{"formula": "NH2- and H-covered (10-10) face of GaN (one NH2 on each topmost gallium, one H on each topmost nitrogen)", "case": "etch step *NH + HF(g) → F (held as an anion, near the surface but with no covalent bond to it) + *NH-H (HF splitting its H-F bond), 0.99 nm² cell", "xc": "r²SCAN+rVV10", "change in zero-point energy upon adsorption, before reaction [eV]": 0.05}
{"formula": "clean InN(000-1) 2x2, In adatom model", "case": "reaction In(CH3)3(g) → In(CH3)2* + CH3* (dissociative adsorption; In(CH3)2 goes to the N rest atom and CH3 to the In adatom) at an adatom and the nearest rest atom (bare In and bare N), 1.30 nm² cell", "xc": "r²SCAN+rVV10", "change in zero-point energy on adsorption, before reaction [eV]": 0.00, "difference in zero-point energy between the product and the separated reactants (product minus reactants) [eV]": 0.03}
{"formula": "β-Si3N4(0001) with 6.0 NH2 and 6.0 NH per nm²", "case": "reaction N-Si(SiCl3)Cl2* + NH2 → N-Si(SiCl3)Cl(NH2)* + Cl (ligand's substitution by a radical; following N-H* + Si2Cl6 → N-Si(SiCl3)Cl2* + HCl; the grafted Si is bonded to one NH of the surface; SiCl3 = trichlorosilyl), 1.50 nm² cell", "xc": "r²SCAN+rVV10", "remark": "a state is metallic, and so sensitive to the k-mesh; the surface has already gained unpaired spins", "ZPE contribution to the adsorption energy of the intact reactant [eV]": 0.20}
{"formula": "Si0.5Ge0.5(100)-(2×1):Cl (one Cl per dimer atom)", "case": "etch step (*Si)2SiCl2 + HCl(g) → (*Si)SiCl3 + *SiH (HCl breaking the Si-Si back bond; once the site has reacted with 1 HCl), at the Si that starts bonded to Cl at 2.06, Cl at 2.07, Si at 2.36 and Si at 2.38 Å, whose 2.38 Å bond breaks, 1.22 nm² cell", "xc": "r²SCAN+rVV10", "remark": "includes the strain of a crowded layer; one random arrangement of the alloy", "change in zero-point energy upon adsorption, before reaction [eV]": 0.01}
{"formula": "otherwise H-terminated Si0.25Ge0.75(001)-(2×1), coherently strained to Si (−3.0% strain)", "case": "reaction B2H6(g) → BH3* + BH3(g) (dissociative adsorption) at the two atoms of one dimer (bare Si and bare Si), 2.36 nm² cell", "xc": "r²SCAN+rVV10", "remark": "one random arrangement of the alloy", "change in zero-point energy on adsorption, before reaction [eV]": 0.03, "change in the reaction energy on including ZPE, for separated reactants going to separated products [eV]": -0.19}
{"formula": "Si(100)-(2×1):H (one H per dimer atom)", "case": "reaction Si-H* + SiH2(NHtBu)2 → Si-SiH2(NHtBu)* + tBuNH2 (ligand exchange on a hydrogen-ended surface), 1.18 nm² cell", "xc": "r²SCAN+rVV10", "ZPE contribution to the adsorption energy of the intact reactant [eV]": 0.00, "reaction zero-point energy change ΔZPE (infinitely separated reactants to infinitely separated products) [eV]": 0.08}
{"formula": "amorphous SiO2 with 4.1 × 10¹⁴ OH groups/cm²", "case": "reaction (O)2Zr(NMe2)2* + H2O → (O)2Zr(NMe2)(OH)* + HNMe2 (co-reactant's ligand exchange; following O-H* + Zr(NMe2)4 → O-Zr(NMe2)3* + HNMe2 and then O-H* + O-Zr(NMe2)3* → (O)2Zr(NMe2)2* + HNMe2; the grafted Zr is bonded to two O and one OH of the surface), 1.45 nm² cell", "xc": "r²SCAN+rVV10", "remark": "includes a rearrangement of the surface; one patch of a glass that a learned potential made", "ZPE contribution to the adsorption energy of the intact reactant [eV]": 0.12}
{"formula": "otherwise clean InAs(001) with the β2(2×4) reconstruction", "case": "reaction PH3(g) + Cl* → PH2* + HCl(g) (exchange with a surface group; the molecule's H atom bonds to the surface group's Cl atom, and the rest of the molecule stays on the surface) at a surface In atom at the trench's edge, a neighbouring As bears H, 2.96 nm² cell", "xc": "r²SCAN+rVV10", "change in zero-point energy on adsorption, before reaction [eV]": 0.07, "change in the reaction energy on including ZPE, for separated reactants going to separated products [eV]": -0.03}
{"formula": "hydroxylated (010) surface of β-Ga2O3 with terminal and bridging OH densities of 5.8 and 5.8 nm⁻², respectively", "case": "reaction O-SnBr3* + H2O → O-SnBr2(OH)* + HBr (co-reactant's ligand exchange; following O-H* + SnBr4 → O-SnBr3* + HBr; the grafted Sn is bonded to one O and two OH of the surface), 1.37 nm² cell", "xc": "r²SCAN+rVV10", "change in zero-point energy on adsorption, before reaction [eV]": 0.14, "change in the reaction energy on including ZPE, for separated reactants going to separated products [eV]": -0.07}
{"formula": "clean InP(110) surface", "case": "etch step HCl(g) → Cl (on 1 In) + H (on 1 P) (HCl splitting its H-Cl bond, starting over In and P), 1.47 nm² cell", "xc": "r²SCAN+rVV10", "change in zero-point energy upon adsorption, before reaction [eV]": 0.03, "ΔE_ZPE for forming the product from the separated reactants [eV]": 0.06}
{"formula": "ScF3(100) at its fivefold site", "case": "ligand transfer F* + BCl3 → Cl* + BFCl2, which hands Cl to a top Sc atom (originally bonded to 5 F; already with 2 Cl in place of as many F), 1.62 nm² cell", "xc": "r²SCAN+rVV10", "ZPVE correction to the adsorption energy before reaction [eV]": 0.04}
{"formula": "bare wurtzite ZnO(10-10)", "case": "reaction SiH2Cl2 → SiH2Cl* + Cl* (dissociative adsorption), 1.34 nm² cell", "xc": "r²SCAN+rVV10", "remark": "includes a rearrangement of the surface", "ZPE contribution to the adsorption energy of the intact reactant [eV]": 0.04}
{"formula": "clean (110) face of GaSb", "case": "reaction NH2N(CH3)2(g) → NH2* + N(CH3)2* (dissociative adsorption; NH2 goes to the Sb atom and N(CH3)2 to the Ga atom) at two bonded surface atoms (bare Ga and bare Sb), 1.58 nm² cell", "xc": "r²SCAN+rVV10", "change in zero-point energy on adsorption, before reaction [eV]": 0.08, "difference in zero-point energy between the product and the separated reactants (product minus reactants) [eV]": -0.01}
{"formula": "clean IrO2(110)", "case": "etch step *Ir + *OH + HF(g) → *Ir-F + H2O(g) (HF turning OH into H2O; once the site has reacted with 1 HF), 1.20 nm² cell", "xc": "r²SCAN+rVV10", "ZPVE correction to the adsorption energy before reaction [eV]": 0.08}
{"formula": "bare rutile SnO2(110)", "case": "etch step *SnBr + HBr(g) → *SnBr-Br + H (on 1 O) (HBr splitting its H-Br bond; once the site has reacted with 1 HBr), 1.29 nm² cell", "xc": "r²SCAN+rVV10", "remark": "sensitive to the slab's thickness", "change in zero-point energy upon adsorption, before reaction [eV]": 0.05}
{"formula": "bixbyite-structure In2O3(111) surface hydroxylated with 3.4 bridge-bonded OH per nm²", "case": "reaction O-H* + InI3 → O-InI2* + HI (first ligand exchange), 1.78 nm² cell", "xc": "r²SCAN+rVV10", "change in zero-point energy on adsorption, before reaction [eV]": 0.03, "change in the reaction energy on including ZPE, for separated reactants going to separated products [eV]": -0.11}